formula & case & theory & remark & result \\
\hline
amorphous HfO$_{2}$ with 6.7 OH per 100 Å² of surface & reaction O-H* + MoCp2H2 → O-MoH(C5H5)2* + H2 (MoCp2H2 = bis(cyclopentadienyl)dihydridomolybdenum), 1.19 nm² of surface per supercell & r²SCAN+rVV10 & one patch of a glass that a learned potential made & length of the Mo-O bond created by the reaction, measured in the product 2.15 Å \\
bare (100) face of TiN & reaction Co(iPr-amd)2 → C16H33CoN4* + H* (by C-H scission, with the H going to the surface's N; Co(iPr-amd)2 = bis(N,N'-diisopropylacetamidinato)cobalt), 1.78 nm² of surface per supercell & RPBE//r²SCAN+rVV10 & r2SCAN+rVV10 missed its lab check on barriers; the adsorbed molecule has a nearly broken bond & activation energy from the adsorbed state 1.55 eV \\
bare W(110) & reaction MoOF4 → MoOF3* + F* at a full inhibitor layer of butanethiol (bound by BuSH → C4H9S* + ½ H2; 6.1 per nm²), 1.48 nm² cell, gas at 10 Pa & transition-state theory on rev-vdW-DF2//r²SCAN+rVV10 & not checked against measurements; from a constrained structure, not a true saddle; the top may be a constrained point on the way into the layer; with estimated vibrations & lg(k$_{rev}$/s⁻¹), T = 400 °C -7.7; log10 γ (γ = reaction probability per collision) at 400 °C -12.7 \\
methylated amorphous SiO2 (a model of SiOCH), with 2.8 Si-CH3 and 1.4 OH per nm² & reaction O-H* + SiH(NMe2)3 → O-SiH(NMe2)2* + HNMe2 (SiH(NMe2)3 = tris(dimethylamino)silane), 1.45 nm² cell, gas at 10 Pa & transition-state theory on HSE06-D3(BJ)//r²SCAN+rVV10 & r2SCAN+rVV10 missed its lab check on sticking probabilities; one patch of a glass that a learned potential made; the slab may have a lower form & lg(k$_{rev}$/s⁻¹), T = 250 °C 0.0 \\
bare (0001) face of ruthenium & reaction [C4H10Si]* + Ru(tmm)(CO)3 → [C4H10Si]Ru(tmm)(CO)2* + CO (Ru(tmm)(CO)3 = tricarbonyl(trimethylenemethane)ruthenium) at a full inhibitor layer of butylsilane (bound by SiH3(nBu) → SiC4H10* + H2; 6.3 per nm²), less one molecule per cell,, 1.57 nm² of surface per supercell & optB88-vdW//r²SCAN+rVV10 & not checked against measurements; a structure isn't fully relaxed; from a constrained structure, not a true saddle; the reference layer relaxed to a lower form & saddle-point energy relative to the isolated reactants 6.28 eV; activation energy from the adsorbed state 6.85 eV \\
bare (111) face of copper & reaction Ru(EtCp)2 → C14H17Ru* + H* (by C-H scission; Ru(EtCp)2 = bis(ethylcyclopentadienyl)ruthenium) at a full inhibitor layer of 1,2,4-triazole (bound by triazole → C2H2N3* + ½ H2; 5.4 per nm²), less one molecule per cell,, 1.48 nm² of surface per supercell & r²SCAN+rVV10 & an unconfirmed saddle; the inhibitors move aside, over an unknown barrier & net Bader charge of the reacting Cu atom at the TS 0.23 e; net Bader charge of the reacting C atom at the TS -0.21 e; net Bader charge of the reacting H atom at the TS -0.15 e \\